At the r2SCAN+D3(BJ) level, monoclinic titanium orthosilicate (space group P2) shows a lowest optical phonon at the zone centre (negative if imaginary) of 41.53 cm⁻¹.

According to PBE+D3(BJ), a 2D slab of cadmium oxide has a lowest optical phonon at the zone centre (negative if imaginary) of 71.49 cm⁻¹.

At the PBE level, AuCu3-type Pd3La shows a lowest optical phonon at the zone centre (negative if imaginary) of 91.61 cm⁻¹.

At the PBEsol level, cubic Au-Zn compound AuZn (space group Fd-3m) shows a lowest optical phonon at the zone centre (negative if imaginary) of 101.4 cm⁻¹.

At the PET-MAD-S 1.6+D3(BJ) (machine-learned potential) level, CuPt-ordered In2PAs (uniaxial ε_[0001] = +1%, ε_⊥ = 0) shows a lowest optical phonon at the zone centre (negative if imaginary) of 47.63 cm⁻¹.

According to LDA, Pt2S3Se (space group P3m1) has a lowest optical phonon at the zone centre (negative if imaginary) of 50.82 cm⁻¹.

At the r²SCAN level, cubic nickel disilicide (space group Fm-3m) shows a lowest optical phonon at the zone centre (negative if imaginary) of 319.7 cm⁻¹.

According to SevenNet-0+D3(BJ) (machine-learned potential), orthorhombic Ti2SnSiO8 (space group Cmm2) has a lowest optical phonon at the zone centre (negative if imaginary) of 78.61 cm⁻¹.

At the PBE level, tetragonal NaAgO (sodium silver oxide) (space group I4/mmm) (uniaxial ε_[001] = +2%, ε_⊥ = 0) shows a lowest optical phonon at the zone centre (negative if imaginary) of 54.35 cm⁻¹, a mean electronic relative permittivity of 4.402 and a long-wavelength refractive index (mean over directions) of 2.098.

At the MACE-MPA-0 (machine-learned potential) level, tetragonal MnAuSb (manganese gold antimonide) (space group P4/nmm) (remark: not the ground state) shows a lowest optical phonon at the zone centre (negative if imaginary) of -43.30 cm⁻¹.

At the PBEsol level, monoclinic Al2Ga2PSb3 (space group Pm) (under biaxial strain of +0.75% in the (001) plane) shows a lowest optical phonon at the zone centre (negative if imaginary) of 40.65 cm⁻¹.

At the PBEsol level, MgZnSSe (space group P3m1) (+2.4% biaxial strain in the (0001) plane) shows a lowest optical phonon at the zone centre (negative if imaginary) of 69.22 cm⁻¹, a mean electronic relative permittivity of 5.569 and a long-wavelength refractive index (mean over directions) of 2.360.

According to PBEsol, orthorhombic Sn3Si5 (tin silicide) (space group Amm2) has a lowest optical phonon at the zone centre (negative if imaginary) of 15.81 cm⁻¹.

In experiments on unstrained RbCl (NaCl structure, Fm-3m), the electronic permittivity is 2.19 (square of refractive index). According to PBEsol, cubic rubidium chloride (space group Pm-3m) (under biaxial strain of +0.5% in the (110) plane) has a lowest optical phonon at the zone centre (negative if imaginary) of 96.90 cm⁻¹ and a mean electronic relative permittivity of 2.742.

At the r²SCAN level, hexagonal barium sulfide (space group P63/mmc) (+2.4% uniaxial deformation along [1-100]) shows a lowest optical phonon at the zone centre (negative if imaginary) of 46.90 cm⁻¹.

According to GFN1-xTB (tight binding), cubic Al4AsP3 (space group P-43m) (under biaxial strain of +0.75% in the (111) plane) has a lowest optical phonon at the zone centre (negative if imaginary) of 98.88 cm⁻¹.

According to EAM (force field), rhombohedral Ni-Ag compound NiAg (space group R-3m) (pressure: 1.5 GPa) has a lowest optical phonon at the zone centre (negative if imaginary) of 95.14 cm⁻¹.

At the PBEsol level, hexagonal ZrWC2 (zirconium tungsten carbide) (space group P-6m2) (under biaxial strain of -1% in the (0001) plane) shows a lowest optical phonon at the zone centre (negative if imaginary) of 145.1 cm⁻¹.

At the MACE-MPA-0 (machine-learned potential) level, TiCoCuAl (space group Pmmm) shows a lowest optical phonon at the zone centre (negative if imaginary) of 115.0 cm⁻¹.

At the CHGNet 0.3.0+D3(BJ) (machine-learned potential) level, Bi2O3 (space group Fd-3m) shows a lowest optical phonon at the zone centre (negative if imaginary) of 57.37 cm⁻¹.

According to PBEsol, zinc-blende CdS (space group F-43m) (+1.5% uniaxial strain along [001]) has a lowest optical phonon at the zone centre (negative if imaginary) of 232.1 cm⁻¹.

According to PBEsol, hexagonal beryllium (space group P63/mmc) (biaxially strained by +1.6% in the (0001) plane, cell otherwise fixed) has a lowest optical phonon at the zone centre (negative if imaginary) of 466.9 cm⁻¹.

At the MACE-MPA-0 (machine-learned potential) level, monoclinic CrVB7C (space group Pm) shows a lowest optical phonon at the zone centre (negative if imaginary) of 186.3 cm⁻¹.

At the PET-OMat-S (machine-learned potential) level, nickeline (nickel arsenide) (space group P63/mmc) (under biaxial strain of +2% in the (10-10) plane) shows a lowest optical phonon at the zone centre (negative if imaginary) of 111.6 cm⁻¹.